We ran M06-2X on Mn2Mg2S3Se in Cm, #8 (+2% uniaxial deformation along [001]) and found that its max. atomic spin moment m_s is 4.553 μ_B. When Gd2O2Te in I4/mmm is calculated with HISS, the max. atomic spin moment m_s is 6.856 μ_B. When ZrVS2Se2 in P-3m1, #164 (at 2 gigapascals) is calculated with revTPSS, the max. atomic spin moment m_s is 1.141 μ_B. We ran SCAN+rVV10 on Al10WTi in P312, #149 (under biaxial strain of +0.5% in the (0001) plane) (remark: doubtful) and found that its max. atomic spin moment m_s is 0.746 μ_B.